Calculated properties

| crystal | space group | system | functional | remark | result |
|---|---|---|---|---|---|
| Al1 N1 | - | pair made of a Ge atom occupying an Al lattice site and a Ga atom occupying an Al lattice site (Ge$_{\mathrm{Al}}$–Ga$_{\mathrm{Al}}$), charge -1, atom: N with 2 Al at 1.85 to 1.87 Å, 1 Ga at 1.94 Å and 1 Ge at 2.01 Å, 1.9 Å from the defect | r2SCAN | - | ground-state q$_{Bader}$(N) -2.00 e; defect-induced change in the Bader charge on nitrogen 0.41 e |
| cubic Si | Fd$\bar{3}$m | Ru_i at the interstitial-type Frank partial, Burgers vector 1/3⟨111⟩, line along ⟨110⟩, fault plane (111), core structure: 5/7 ring, with every atom fourfold, one defect per 15.4 Å of line | dielectric-dependent r2SCAN hybrid on r2SCAN geometries | the same calculation in r2SCAN missed its lab check | E$_{b}$ to the dislocation (q = 0, E$_{b}$ > 0 attractive) 1.14 eV |
| zinc-blende SiGe | F$\bar{4}$3m | Ag atom occupying a Si lattice site (Ag$_{\mathrm{Si}}$), an ordered alloy, charge -1, spin 1, about C3v symmetry, nucleus: Si with 4 Ge at 2.39 to 2.41 Å, 3.9 Å from the atom with the most spin, mean of 6 alike | DD-PBE0 on HSE06 geometries | the ground state is unsure; the isotropic part lacks core polarization | isotropic hyperfine constant a(²⁹Si) -5.62 MHz; anisotropic part b of the silicon-29 hyperfine interaction (where A∥ = a + 2b) -1.97 MHz |
| the reaction HCOOH* → HCO* + OH* on Rh(111) precovered with 1.9 (MeCp) per nm² | - | 1.57 nm² cell | r2SCAN+rVV10//rev-vdW-DF2 | the same calculation in rev-vdW-DF2 missed its lab check on clean surfaces' barriers; the slab's lower magnetic state isn't used; the clean surface's cell may differ in width | coverage-induced shift of the transition-state energy from its clean-surface value, both relative to the gas phase -0.03 eV |
| cubic C | Fd$\bar{3}$m | pair made of an interstitial H atom and the vacancy (H$_{\mathrm{i}}$–V$_{\mathrm{C}}$), charge -2, Cs symmetry, local vibrational mode: the highest of 2, mainly a stretch of C-H | r2SCAN | may depend on the cell's size and k-points | KE(defect H)/KE(mode) 0.92; kinetic energy fraction of the mode localized on a C neighbor at 1.10 Å from the defect H 0.08; vibration angle of the defect's H atom from a ⟨111⟩ direction 1 deg |
| HfSiO4 | I41/amd | N on O's site next to N on O's site, charge +1, spin 1/2, about C1 symmetry | r2SCAN on HSE06 geometries | a lower, rearranged state exists | integrated spin density summed over all Hf sites 0.04 electrons; integrated spin density summed over all N sites 0.83 electrons; integrated spin density summed over all O sites 0.10 electrons; integrated spin density summed over all Si sites 0.03 electrons |
| interstitial hydrogen near the interface of an Al$_{2}$O$_{3}$ layer on In-terminated InP(001) | - | 0.3 Å into the InP from interface 2, the lower cation-terminated (001) face of InP against Al2O3, bonded to 1 O at charge +1, bonded to 1 O at charge -1 | HSE06 | one site in one model; the H stays a proton, with its electrons on the stack's own atoms | net spin magnetic moment in charge state 0 1 Bohr magnetons; nearest-neighbor distance of the H atom, to O, charge state 0 0.964 angstrom; intrinsic atomic orbital (IAO) partial charge of H in charge state 0 0.38 e; highest Hirshfeld atomic spin density, on In, q = 0 0.30 Bohr magnetons |
| hydroxylated m-HfO$_{2}$($\bar{1}$11) slab carrying 2.3 terminal OH and 2.3 bridging OH groups per square nanometre | - | reaction O-SiH3* + H2O → O-SiH2(OH)* + H2 (co-reactant's ligand exchange; following O-H* + SiH3(NiPr2) → O-SiH3* + HNiPr2; the grafted Si is bonded to two O of the surface), calculated in a cell of 1.31 square nanometers | r2SCAN+rVV10 | not checked against measurements | reactant adsorption energy (negative if bound) -1.43 eV; reaction energy from separated reactants to separated products -1.73 eV |
| Ti–N bond scission by HF(aq) in the Ti(OH)$_{3}$-NHTi(OH)$_{3}$ cluster model of an oxidized Ti nitride surface | - | plus 3 explicit H2O, etchant conc. 1 M, route beginning with attachment of the incoming group to the metal | ωB97M-V/C-PCM//B3LYP-D4 | this method missed its lab check; the change with temperature is unreliable; rough, as its top isn't a saddle; the metal has fewer neighbors than in many solids, so may react far more easily than its film; the metal may hold too few waters; ωB97M-V's barriers on metals are below measured ones; forms with a further bridge, which can be much lower, were left out | decadic logarithm of the Eyring–Polanyi rate per bond in s⁻¹ at 80 °C with etchant at 1 mol dm⁻³ 9.5 |
| SiH$_{2}$Cl$_{2}$ adsorbed on F-precovered (15.7 nm⁻²) Si-terminated TaSi$_{2}$(10$\bar{1}$2) | - | 1.53 nm² of surface per periodic cell | rev-vdW-DF2 | the surface itself rearranges; the layer rearranges into a lower form than its reference; it may split as it lands; the search may have missed a lower arrangement of the layer; may include a further rebuilding of the surface | q$_{Bader}$(ads) 0.03 e; adsorbate-induced work function change 0.09 eV; maximum harmonic vibrational wavenumber of the adsorbate 2219 1/cm |
| gaseous Ru(vtms)(CO)3 | - | name: tricarbonyl(vinyltrimethylsilane)ruthenium | binary-encounter-Bethe (BEB) theory on G0W0 levels//ωB97X-D3(BJ) | not checked against measurements | electron-impact ionisation rate coefficient for Maxwellian electrons at kT = 2 eV 1.2e-15 m³/s; electron-impact ionisation rate coefficient for Maxwellian electrons at kT = 3 eV 8.1e-15 m³/s; electron-impact ionisation rate coefficient for Maxwellian electrons at kT = 5 eV 4.7e-14 m³/s; electron-impact ionisation rate coefficient for Maxwellian electrons at kT = 10 eV 2.4e-13 m³/s |
| amorphous oxide with a metal composition of In:Ga:Zn = 1:4:1 | - | O atom (bonded to 1 In and 2 Ga; 3.31 Å from the defect) at an O vacancy holding one H (charge +1; as H on metal; the missing O was bonded to 3 Ga; nearest metals Ga at 1.8 Å, Ga at 2.0 Å, Ga at 2.5 Å, Ga at 3.4 Å and In at 3.6 Å) | r2SCAN | such values missed their lab check; a learned potential made the glass | ¹⁷O C_Q 5.66 MHz; quadrupolar asymmetry parameter η$_{Q}$ 0.25 |
| reaction (CH$_{3}$)$_{3}$CNH$_{2}$* → CH$_{3}$C(CH$_{2}$)(CH$_{3}$)NH$_{2}$* + H* on Ru(0001) precovered with 1.3 hfac per nm² | - | 1.59 nm² cell, hfac: hexafluoroacetylacetonate | rev-vdW-DF2 | - | breaking C-H bond distance at the TS 1.56 angstrom; imaginary frequency of the transition state (magnitude, rigid slab) 964 1/cm; Q$_{ads}$^TS (Bader, net) 0.13 e; zero-point energy contribution to the forward activation barrier -0.16 eV |
| reaction 2 Co(s) + B2H6(g) → 2 CoB(s) + 3 H2(g) | - | - | r2SCAN+rVV10//rev-vdW-DF2 | not checked against measurements | ΔE$_{elec}$ of reaction -1.18 eV; Gibbs free energy change at 200 °C for gaseous reactants and products each at 1 bar -2.49 eV; Gibbs free energy change at 300 °C for gaseous reactants and products each at 1 bar -2.69 eV; Gibbs free energy change at 400 °C for gaseous reactants and products each at 1 bar -2.90 eV |
| pristine Ag(111) | - | ordered monolayer of the phosphonic acid C12H24F3O3P (R-PO(OH)2 → RPO3H* + ½ H2, R = 12,12,12-trifluorododecyl) | r2SCAN+rVV10 on rev-vdW-DF2 geometries | this kind of calculation missed its lab check | most stable coverage by energy per molecule (among 3.47, 3.97 and 4.63) 3.97 molecules/nm² |
| non-crystalline In-Ga oxide of metal composition In:Ga = 3:1 | - | O atom (bonded to 2 In and 2 Ga; 3.38 Å from the defect) at an O vacancy (charge +2; the missing O was bonded to 2 In and 1 Ga; nearest metals In at 2.3 Å, Ga at 2.3 Å, In at 2.4 Å, Ga at 3.2 Å and In at 3.4 Å) | r2SCAN | not checked against measurements; a learned potential made the glass; includes a lasting rearrangement of the glass; without the cell's charged background, about 0.2 eV higher per unit of positive charge; with the core hole its sign may differ | initial-state O 1s core-level shift (CLS) from the mean O binding energy in the defect-free film 0.69 eV; initial-state oxygen 1s core-electron binding energy minus that of the same atom without the defect 0.18 eV |